First-principles data

At the r2SCAN level, Ba2LaIrO6 in P42/m shows an elastic constant (C16) of 8.3 GPa.

According to r2SCAN, Er3Pt4 in R-3 has an elastic constant (C11) of 166 GPa, an elastic constant (C12) of 112 GPa, an elastic constant (C13) of 103 GPa, an elastic constant (C33) of 217 GPa, an elastic constant (C44) of 36.5 GPa and an elastic constant (C14) of 2.0 GPa.

At the r2SCAN level, La2CoNi2 in Immm shows an elastic constant (C11) of 137 GPa, an elastic constant (C12) of 60.2 GPa, an elastic constant (C13) of 67.3 GPa, an elastic constant (C22) of 84.6 GPa, an elastic constant (C23) of 51.2 GPa and an elastic constant (C33) of 84.0 GPa.

At the r2SCAN+rVV10 level, BaCaNi in P21/m (remark: elastically unstable) shows an elastic constant (C46) of 0.8 GPa.